According to LAK on r2SCAN geometries, a Ga atom (bonded to 4 O; 2.53 Å from the defect) at interstitial H (charge -1; as H on metal; nearest metals Zn at 1.6 Å, Zn at 1.8 Å, Ga at 2.5 Å, Zn at 3.1 Å and Zn at 3.3 Å) in amorphous phase of In-Ga-Zn-O with 1:3:6 cation stoichiometry (remark: such values missed their lab check; a learned potential made the glass; usually not the lowest form at this charge) has a ⁷¹Ga quadrupolar coupling constant C_Q of -21.4 MHz.

At the r2SCAN+rVV10 level, Al_4 on clean RuO2(110) (unreacted with the surface) (remark: this method missed its lab check; a larger cell may hold a lower, longer shape; rests on an intact structure that is metastable against reacting with the surface; the slab's magnetism may be an artefact) shows an E_upright/heaped − E_flat of 0.94 eV.